{"compound": "alpha-Al2O3", "system": "N_O–Zr_Al complex, charge +1, spin 1/2, about C1 symmetry, nucleus: Zr with 5 O at 1.97 to 2.17 Å and 1 N at 2.18 Å, part of the defect, 2.18 Å from the atom with the most spin", "method": "DFT-HSE06", "remark": "the isotropic part is numerically unsure by about 3 MHz; the isotropic part lacks core polarization", "principal ⁹¹Zr hyperfine value (smallest in size) [MHz]": -30.3, "principal ⁹¹Zr hyperfine value (middle in size) [MHz]": -31.3, "principal ⁹¹Zr hyperfine value (largest in size) [MHz]": -64.8}
{"compound": "low quartz (SiO2)", "system": "C_O–Na_i complex, charge 0, spin 1/2, about C1 symmetry, nucleus: Si with 3 O at 1.61 to 1.62 Å and 1 C at 1.82 Å, 1.82 Å from the atom with the most spin", "method": "r2SCAN on HSE06 geometries", "net spin on the atom (in its Voronoi cell) [electrons]": 0.011}
{"compound": "reaction Ni(EtCp)2* → Ni(EtCp)* + (EtCp)* on Al/Ni-terminated NiAl(110) precovered with 11.0 H per nm²", "system": "lateral cell area: 1.64 nm²", "method": "harmonic transition-state theory on r2SCAN+rVV10//rev-vdW-DF2", "remark": "the same calculation in rev-vdW-DF2 missed its lab check on clean surfaces' barriers; any barrier to entering the layer is left out; may be too fast, as any rise to the separated fragments isn't counted", "log10 of the reaction probability per collision from the gas (300 °C, if the layer doesn't block it)": -6.9}
{"compound": "hydroxyl-covered monoclinic HfO2(001) with a bridging OH density of 7.6 × 10¹⁴ cm⁻²", "system": "C atom (bonded to 3 H and N; one of 6 alike) of intact adsorbed HfCp(NMe2)3, adsorbed at a surface density of 0.95 × 10¹⁴ per cm²", "method": "r2SCAN ΔSCF on r2SCAN+rVV10 geometries", "remark": "its lab check passed, but had no case like this; partly dissociated, with a bond stretched by over 18%; at best metastable, as a reacted form is lower", "core-level C 1s binding energy (from the vacuum level of the adsorbate-free surface, calibrated to one measured line) [eV]": 290.21}
{"compound": "bixbyite Y2O3", "system": "Al_Y–Ge_Y complex, charge 0, spin 1/2, on the Y site with 6 O at a mean 2.28 Å and the Y site with 6 O at a mean 2.28 Å, about C1 symmetry, nucleus: O with 1 Ge at 1.89 Å and 3 Y at 2.37 to 2.47 Å, 1.89 Å from the atom with the most spin", "method": "r2SCAN on HSE06 geometries", "remark": "this charge is never the stable one", "quadrupole coupling eQVzz/h of ¹⁷O [MHz]": -4.89, "net spin on the atom (in its Voronoi cell) [electrons]": 0.103}
{"compound": "GaN (0001) face bearing NH3 on one in four first-layer Ga atoms and NH2 on all the others, once it has adsorbed 3.8 HF/nm²", "system": "A = 1.05 nm² per surface cell", "method": "r2SCAN+rVV10", "remark": "the polar slab has an unscreened field", "mean Bader charge before the modification (lifted surface N bonded to 1 H of the added atoms) [e]": -1.31, "mean Bader charge after the modification (lifted surface N bonded to 1 H of the added atoms) [e]": -1.11}
{"compound": "hydroxylated anatase TiO2(001), with 4.7 terminal OH per nm²", "system": "surface O atom (bonded to H and Ti, and to Ti of the adsorbate; donating an H bond to O; 0.1 Å above the adsorbate-free surface's top heavy atom) beside reacted Ti(NMe2)4 (turned into C8H25N4Ti (with H from the slab, on O)), coverage 0.78 per nm²", "method": "PBEsol ΔSCF on r2SCAN+rVV10 geometries", "remark": "its lab check passed, but had no case like this; the real surface's full reconstruction is left out; other products may be lower", "core-level O 1s binding energy (from the vacuum level of the adsorbate-free surface, calibrated to one measured line) [eV]": 536.31, "core-level O 1s binding-energy shift (relative to the substrate's own line) [eV]": 0.62}
{"compound": "wurtzite InN", "space_group": "P63mc", "system": "Li on In's site", "method": "DFT-r2SCAN", "distance from the Li atom to its nearest neighbour, N (charge +2) [Å]": 1.89, "displacement of the Li atom from the lattice site (charge +2) [Å]": 1.01}
{"compound": "amorphous GeSe2", "system": "one Kr atom, at one cell's bottleneck, centred 2 Å from the nearest atom of the undisturbed glass, closest contact Kr to Se 3.25 Å", "method": "transition-state theory on r2SCAN+rVV10", "remark": "not checked against measurements; a learned potential made the glass; one of the path's saddles is unconfirmed, so the barrier may be too low; uncertain by an order of magnitude or more; a real film may be far more permeable", "log10 of the permeability in mol/(m s Pa) (that cell's, dilute gas, 25 °C)": -29.9, "log10 of the permeability in mol/(m s Pa) (that cell's, dilute gas, 200 °C)": -24.0, "log10 of the permeability in mol/(m s Pa) (that cell's, dilute gas, 400 °C)": -21.0}
{"compound": "m-ZrO2", "system": "N_O, O site, CN = 3 (Zr), d_avg = 2.09 Å, M = 1 μB (q = +4), 0 μB (q = +3), metastable at q = +3", "method": "DFT-HSE06", "remark": "it has rearranged away from the named sites; one charge is never the lowest (negative U); other motions may carry the capture; such barriers missed their lab check, and real ones can be far lower", "Marcus capture barrier (electron capture at charge +4) [eV]": 0.41}
{"compound": "Ga-Zn-O in the amorphous phase (Ga:Zn at. ratio 1:5)", "system": "O atom (bonded to 4 Zn at 1.91 to 1.98 Å), pristine, quenched model 6", "method": "LAK on r2SCAN geometries", "remark": "such values missed their lab check; a learned potential made the glass", "quadrupole coupling C_Q of ¹⁷O [MHz]": 1.01}
{"compound": "manganese substituted for silicon at the (113) twin boundary in C54-structured TiSi2", "system": "one impurity atom per 0.72 nm², a being the shortest cell edge and c the longest", "method": "RPBE", "remark": "not checked against measurements; the fracture surfaces are metastable; may depend strongly on the coverage", "Rice-Wang change in the work of separation per solute atom (negative if embrittling) (solute left where the cleavage finds it) [eV]": 0.87}
{"compound": "a-InGaZnO (In:Ga:Zn = 1:3:6)", "system": "Ga atom (bonded to 4 O; 3.80 Å from the defect) at an O vacancy (charge +2; the missing O was bonded to 1 Ga and 2 Zn; nearest metals Zn at 1.8 Å, Ga at 2.4 Å, Zn at 2.5 Å, Zn at 2.7 Å and Ga at 2.8 Å)", "method": "LAK on r2SCAN geometries", "remark": "such values missed their lab check; a learned potential made the glass; includes a lasting rearrangement of the glass", "quadrupole coupling C_Q of ⁷¹Ga [MHz]": 15.9}
{"compound": "ordered Hf0.5Zr0.5O2", "space_group": "Pc, No. 7", "system": "C_O–La_Zr complex, ordered alloy, lowest-energy configuration for each charge state", "method": "DD-r2SCAN", "remark": "not checked against measurements", "lowest principal value of the elastic dipole (positive if it expands the crystal) (charge -1, Fermi level at the valence band top) [eV]": 14.7, "middle principal value of the elastic dipole (positive if it expands the crystal) (charge -1, Fermi level at the valence band top) [eV]": 20.5, "highest principal value of the elastic dipole (positive if it expands the crystal) (charge -1, Fermi level at the valence band top) [eV]": 33.5}
{"compound": "NH2/H-terminated Si(100)-(2×1) (one of each per dimer, all NH2 on the same side of the dimer row)", "system": "band of the antisymmetric C-H stretch of CH3 bonded to C (6 modes per cell) at the reacting site after the step N-H* + Hf(NEtMe)4 → N-Hf(NEtMe)3* + HNEtMe, A_cell = 1.2 nm²", "method": "DFT-PBEsol", "remark": "not checked against measurements; the product may have lower forms", "infrared intensity (per cell, field normal to the surface) [km/mol]": 24}
{"compound": "In/TaC(100) (single adatom, bare surface)", "system": "no reaction with the surface", "method": "DFT-PBEsol", "remark": "the same calculation in r2SCAN+rVV10 missed its lab check", "binding energy against the free atom (positive if bound) [eV]": 2.49}